bare W(110) surface, one impact of a neutral 5 eV F atom, 0° off normal, aimed 0.1 Å from the uppermost W, initial line of flight 0.10 Å from top W and 1.48 Å from W at depth 2.1 Å, T<sub>sub</sub> = 0 K
functional: r2SCAN molecular dynamics
remark: not checked against measurements; one trajectory, not a mean
off-normal exit angle of the reflected F projectile: 9 degrees
angle through which the reflected F projectile is deflected from its original direction: 171 degrees